{"compound": "Mn5FeAl3", "space_group": "Fmm2", "method": "PBEsol", "mass density [g/cm³]": 6.810, "nearest-neighbor distance averaged over all atoms [angstrom]": 2.379, "a-axis lattice constant [angstrom]": 3.874, "b-axis lattice constant [angstrom]": 11.62, "length of lattice vector c [angstrom]": 8.915, "Mn–neighbour distance averaged over the 8 closest atoms [angstrom]": 2.420}
{"compound": "MgAl2GeN4", "space_group": "I-4", "method": "PET-MAD-S 1.6 (machine-learned potential)", "G_H [GPa]": 116.7, "Young's modulus E in the Hill approximation [GPa]": 289.2, "C11 [GPa]": 272.8, "C12 [GPa]": 141.3, "C13 [GPa]": 139.7, "C33 [GPa]": 276.2}
{"compound": "SrNiAuCd", "space_group": "R3m", "system": "+4.5% biaxial strain in the (11-20) plane", "method": "HSE06", "frequency of the lowest Γ-point optical mode (negative values denote imaginary frequencies) [cm⁻¹]": 59.38}
{"compound": "9R-BaRuO3", "space_group": "R-3m", "method": "r2SCAN+SOC", "remark": "doubtful: the average over energy may be far from the value at the Fermi level itself, and can even change the other way", "DOS within ~0.4 eV of E_F [states/eV per atom]": 0.581}
{"compound": "Na2In3Br5", "space_group": "C2/m", "method": "HSE12s", "calculated electronic band gap [eV]": 2.42}
{"compound": "Mg2AsN3", "space_group": "Cmc2_1", "method": "r²SCAN", "v_t (polycrystal) [km/s]": 4.511, "elastic-constant Debye temperature T_D [K]": 653.5}
{"compound": "GaB2NP2", "space_group": "P3m1", "method": "r2SCAN0", "calculated minimum direct band gap [eV]": 2.846}
{"compound": "BaRu2Cd", "space_group": "R-3m", "method": "PET-OMat-S (machine-learned potential)", "G_H [GPa]": 14.50, "Young's modulus E in the Hill approximation [GPa]": 40.44, "C11 [GPa]": 132.6, "C12 [GPa]": 118.0, "C13 [GPa]": 9.42, "C33 [GPa]": 91.52}
{"compound": "InGa3PSb2As", "space_group": "Pmm2", "system": "-2% uniaxial deformation along [001]", "method": "r2SCAN+D3(BJ)-ATM", "calculated minimum direct band gap [eV]": 0.282}
{"compound": "Cd3HgS2Te2", "space_group": "P3m1", "system": "at 6 GPa", "method": "PBEsol", "calculated electronic band gap [eV]": 0.00}
{"compound": "VRuPtAu", "space_group": "Pmmm", "system": "-1.5% biaxial strain in the (100) plane", "method": "PBEsol", "DOS within ~0.2 eV of E_F [states/eV per atom]": 0.995, "⟨v_F⟩ [10⁵ m/s]": 2.740, "spin polarization ratio near the Fermi energy [%]": 48.92, "largest on-site spin moment [μB]": 0.866, "E(ε) − E(0) [meV per atom]": 7.532, "half-trace of the in-plane stress tensor (compression negative) [GPa]": -5.747}
{"compound": "rock-salt BaO", "space_group": "Fm-3m", "system": "biaxial ε_∥ = +1%, (110) plane", "method": "rigid-ion Morse (force field)", "volume [Å³/atom]": 21.1}
{"compound": "NaCu2PSe4", "space_group": "I-42m", "method": "PET-MAD-S 1.6+D3(BJ) (machine-learned potential)", "frequency of the lowest Γ-point optical mode (negative values denote imaginary frequencies) [cm⁻¹]": 40.71}
{"compound": "Co2Zn2Si", "space_group": "P-3m1", "system": "lattice fixed to that of Co2Al2Si", "method": "PBEsol", "ρ × λ parallel to the c axis [10⁻¹⁶ Ω m²]": 27.61}
{"compound": "Sn2S3Te", "space_group": "P3m1", "method": "LDA", "remark": "without LO-TO splitting", "highest phonon wavenumber at q = 0 (without LO–TO splitting) [cm⁻¹]": 327}
{"compound": "CuGaCl4", "space_group": "I-4", "method": "HSE06", "calculated electronic band gap [eV]": 3.94}
{"compound": "Sc3As2S", "space_group": "P-3m1", "system": "biaxial ε_∥ = +2.4%, (0001) plane", "method": "HSE06", "volume [Å³/atom]": 20.1}
{"compound": "Ga3Al2P4N", "space_group": "R3m", "method": "MACE-MPA-0 (machine-learned potential)", "C44 [GPa]": 37.11, "Poisson's ratio from the Hill-averaged bulk and shear moduli": 0.307, "H_V (empirical estimate) [GPa]": 5.900, "longitudinal sound speed in the polycrystalline material [km/s]": 6.330, "v_t (polycrystal) [km/s]": 3.340, "elastic-constant Debye temperature T_D [K]": 416.5}
{"compound": "Be2Zn3S2Se3", "space_group": "R3m", "method": "r2SCAN+rVV10", "CBM effective mass [m0]": 0.20}
{"compound": "MoCr2Al", "space_group": "Fm-3m", "method": "MS2", "remark": "doubtful", "magnetic moment [μ_B/atom]": 0.75}
{"compound": "SnGe5Se5Te", "space_group": "P3m1", "system": "under an applied pressure of 1.5 GPa", "method": "PET-OMAD-S (machine-learned potential)", "volume [Å³/atom]": 22.5}
{"compound": "YTi2N3", "space_group": "I4/mmm", "system": "lattice fixed to that of YZr2N3", "method": "PBEsol", "frequency of the lowest Γ-point optical mode (negative values denote imaginary frequencies) [cm⁻¹]": -98.84}
{"compound": "NiCuIn4", "space_group": "P4/mmm", "method": "PBEsol", "frequency of the lowest Γ-point optical mode (negative values denote imaginary frequencies) [cm⁻¹]": 74.10}
{"compound": "RuO4", "space_group": "C2/c", "system": "at 1.5 GPa", "method": "r2SCAN+D3(BJ)", "volume [Å³/atom]": 13.7}
{"compound": "MnCo4Al2In", "space_group": "Pmmm", "method": "HSE06", "magnetic moment [μ_B/atom]": 1.20}
{"compound": "Sn3Pb5O12", "space_group": "P1", "method": "r²SCAN", "Sn–neighbour distance averaged over the 6 closest atoms [angstrom]": 2.269}
{"compound": "InNiF6", "space_group": "R-3", "system": "-1.5% uniaxial strain along [0001]", "method": "PBEsol", "DOS within ~0.2 eV of E_F [states/eV per atom]": 0.465, "spin polarization ratio near the Fermi energy [%]": 99.99, "largest on-site spin moment [μB]": 0.795}
{"compound": "Sc3AlSi2", "space_group": "Immm", "system": "+2.25% shear strain between [100] and [010]", "method": "PBEsol", "remark": "without LO-TO splitting", "highest phonon wavenumber at q = 0 (without LO–TO splitting) [cm⁻¹]": 384}
{"compound": "Mg2CdZnSe2S2", "space_group": "C2", "method": "r2SCAN+D3(BJ)", "calculated electronic band gap [eV]": 2.59}
{"compound": "NaBaLaBr6", "space_group": "P3", "method": "r²SCAN", "remark": "doubtful", "hole effective mass (harmonic mean over directions) [m0]": 0.916}
{"compound": "SnFe3Ge2", "space_group": "P6/mmm", "method": "r2SCAN+SOC", "magnetic moment [μ_B/atom]": 1.10}
{"compound": "ScPdAu4", "space_group": "C2/m", "method": "PBEsol", "DOS within ~0.2 eV of E_F [states/eV per atom]": 0.433, "G_H [GPa]": 46.05, "Young's modulus E in the Hill approximation [GPa]": 126.3, "orientationally averaged unscreened plasma frequency [eV]": 4.383, "direction-averaged resistivity scaling figure of merit (ρ_0λ) [10⁻¹⁶ Ω m²]": 14.83, "Poisson's ratio from the Hill-averaged bulk and shear moduli": 0.371}